Calculated properties

Compound	Space group	Method	Enthalpy of formation [eV/atom]
BaSrSc4O8 (barium strontium scandium oxide)	P-31m	SevenNet-l3i5 (machine-learned potential)	-3.21
BaRhO6Cl	P312	vdW-DF	-0.77
Sr2TiIrO6 (strontium titanium iridium oxide)	C2/m	MACE-MPA-0 (machine-learned potential)	-2.54
TiSe2	R-3m	vdW-DF2	-1.11